r²SCAN predicts that the neutral point defect V_N (next to 1 Ga and 3 In) in In₄GaAlN₆ (indium gallium aluminum nitride) (R3, rhombohedral) (calculated in a cell of 24 atoms) has a mean radial shift ⟨Δr⟩ of the defect's first neighbours (negative if inward) of -0.048 angstrom and a largest displacement of a host atom of 0.212 angstrom.
SevenNet-0 (machine-learned potential) predicts that Ti2Cr2C3 (C2/m) has a formation energy from the elements of -0.58 eV per atom.